amorphous In-Ga-Zn oxide (In:Ga:Zn = 1:4:1), metal atom (of those within 4 Å) whose 1s level changes most at an O vacancy (charge +2) / LAK ΔSCF on r2SCAN geometries (remark: not checked against measurements; a learned potential made the glass; most sites include a lasting rearrangement of the glass) / 1σ scatter in ΔEB(Ga 2p) over 21 sites where the atom is Ga 0.42 eV / 1σ scatter in ΔEB(Zn 2p) over 8 sites where the atom is Zn 0.38 eV